- silicon (Fd3̄m), under uniaxial tension along [221], all other stress components relaxed: r²SCAN strain energy (at 15% tensile strain) 206.0 meV/atom, strain energy (at 17.5% tensile strain) 266.6 meV/atom, strain energy (at 20% tensile strain) 330.0 meV/atom, strain energy (at 22.5% tensile strain) 394.2 meV/atom, strain energy (at 25% tensile strain) 457.9 meV/atom, strain energy (at 27.5% tensile strain) 513.2 meV/atom